Compound	Space group	Method	Result
ScAgS2	P3m1, no. 156	DFT (r2SCAN)	rigidity modulus 21 GPa; modulus of elasticity in tension 56 GPa
CoFe2WP2	Pmn21, no. 31	revTPSS	E_f -0.50 eV per atom
BeB2O4	R-3	DFT (r2SCAN)	calculated energy gap 8.28 eV
Al2Co2S5	Pm, no. 6	r2SCAN+rVV10	mass density 3.25 g/cm^3; cohesive energy of the solid 4.57 eV per atom